DFT results

crystal  space group  system  theory  remark  result
clean GaAs(110)  -  surface Ga atom (bonded to 3 As, and to O of the adsorbate; 0.5 Å below the adsorbate-free surface's top heavy atom) beside intact adsorbed HCOOH, surface concentration Γ = 0.74 nm⁻²  PBEsol ΔSCF on r2SCAN+rVV10 geometries  its lab check passed, but had no case like this  Ga 2p3/2 core-level shift with respect to the substrate line 0.20 eV
diffusion of the interstitial N along the coincidence interface of B20 CoSi(001) with Ti-terminated TiN(111)  -  commensurate 6:15 interface supercell, rotated 0°, TiN strained 1.5%/-2.4%  PBEsol  the same calculation in r2SCAN missed its lab check; an idealized interface; not relaxed in its magnetic state; the interface was relaxed in a higher electronic state  activation energy for migration along [100] 1.49 eV; activation energy for migration along [010] 1.68 eV; lowest activation energy for migration along the boundary minus that in the bulk 0.51 eV; migration barrier in the easiest direction minus the bulk's, plus the segregation energy -3.20 eV
SiBr3N(CH3)2(ads) on the mixed Mo–Si termination of tetragonal MoSi2(110)  -  -  rev-vdW-DF2  this method missed its lab check; an adsorbate has partly split  Ead (negative = bound) -2.28 eV; formation energy with respect to gaseous CH4, NH3, SiH4, HBr and H2 -3.23 eV
a 3-atom Ti cluster on hydroxylated monoclinic HfO2(-111), with 2.3 terminal OH and 2.3 bridging OH per nm²  -  lowest form found, including any reaction with the surface  rev-vdW-DF2  the same calculation in r2SCAN+rVV10 missed its lab check; may include a change of the surface itself; it reacts with the surface, and a lower structure may well be missing  binding energy per atom relative to isolated adatoms (positive = bound) 2.01 eV
4H-SiC  P63mc  Ti on Si's site next to interstitial O, in its lowest form at each charge  DD-r2SCAN  not checked against measurements  donor level (+/0) above Ev 0.30 eV; pressure coefficient of the energy separation from the VBM up to the (+1/0) level 5 meV/GPa; rate of change with pressure of EC − ET for the (+1/0) level -2 meV/GPa
elementary step Al(N(CH3)2)2(EtCp)(ads) → Al(N(CH3)2)2(ads) + EtCp(ads) on RuAl(100) (Al termination)  -  -  r2SCAN+rVV10//rev-vdW-DF2  the same calculation in rev-vdW-DF2 missed its lab check; an adsorbate's ring lies on the surface, and has nearly left its metal  Ea from the adsorbed reactant 0.63 eV
β-ZrF4(100) with one added ZrF4 unit  -  added Zr atom (originally bonded to 6 F) carrying 1 CO, 1.54 nm² cell  r2SCAN+rVV10  -  Bader charge of the Zr atom 2.83 e; Σq_Bader over the ligands 0.06 e; outward relaxation of the Zr atom 0.10 Å; shortest bond length between the Zr atom and the surface 2.07 Å; number of unbroken bonds between the Zr atom and the surface 4
SiOₓ glass (x = 1.75, simulated as Si40O70)  -  reaction Si-Si + H2 → Si-H + H-Si of one molecule with one Si-Si bond, at one 2.37 Å bond picked for a low transition state and for a low product, with the attacked Si bonded to 3 O and 1 Si, and the leaving Si to 3 O and 1 Si at angles of 107°, 110° and 112° to the bond, at the transition state  r2SCAN+rVV10  the glass is a bond-switching model; other bonds change too  imaginary-mode wavenumber with the rest of the host held rigid 1217 1/cm; distance d between the Si at the site of attack and the leaving Si 2.74 Å; r(Si_attacked–H_mol) for the molecule's attacking atom 1.72 Å; r(attacking H···transferred H) 1.15 Å; Si···H distance (leaving atom to transferred atom) 1.81 Å
AlN(10-10) terminated by one NH2 per top Al and one H per top N, after NH2→Br substitution of 4.3 per nm²  -  removal of one surface atom as AlBr3(g), 0.93 nm² supercell  HSE06//r2SCAN+rVV10  not checked against measurements; an upper bound  minimum removal energy over the sites sampled, any ligands coming from the surface 9.44 eV
a free-standing (0001) film of 6 cation layers cut from wurtzite (P63mc) ZnO  -  2×2 cell, with 4 × (F⁻ added on the positive face and H⁺ added on the negative face) per 36 Å² cell  r2SCAN+rVV10  not checked against measurements; the relaxation didn't fully converge; without spin, though a triplet is lower in r2SCAN+rVV10  ECoN in cation layer 1 (numbered from the positive face of the polarization) 6.0; ECoN in cation layer 2 (numbered from the positive face of the polarization) 3.9; ECoN in cation layer 3 (numbered from the positive face of the polarization) 4.0; ECoN in cation layer 4 (numbered from the positive face of the polarization) 4.0; ECoN in cation layer 5 (numbered from the positive face of the polarization) 4.0; ECoN in cation layer 6 (numbered from the positive face of the polarization) 3.1
hydroxylated α-cristobalite SiO2(101) (single silanols, 4.9 OH/nm²)  -  band of the O-H stretch of OH bonded to Si (2 modes per cell) at the reacting site after the step O-HfBr3* + H2O → O-HfBr2(OH)* + HBr (earlier: HfBr4 binds at O-H and loses Br as HBr), 1.6 nm² surface cell  rev-vdW-DF2  not checked against measurements; the product may have lower forms  infrared intensity I⊥ (per cell, field perpendicular to the surface plane) 12 km/mol
amorphous In-Ga-Zn oxide (In:Ga:Zn = 2:1:2)  -  Ga atom (bonded to 4 O; 3.25 Å from the defect) at an O vacancy (charge +2; the missing O was bonded to 1 In, 1 Ga and 1 Zn; nearest metals Ga at 1.9 Å, Zn at 2.0 Å, In at 2.6 Å, Ga at 3.3 Å and Ga at 3.3 Å)  r2SCAN  not checked against measurements; a learned potential made the glass; includes a lasting rearrangement of the glass; without the cell's charged background, about 0.2 eV higher per unit of positive charge; with the core hole its sign may differ  ΔEB(Ga 1s, initial state) with respect to the pristine-film Ga average 0.30 eV; Ga 1s binding energy shift without final-state effects, relative to the same atom in the absence of the defect -0.02 eV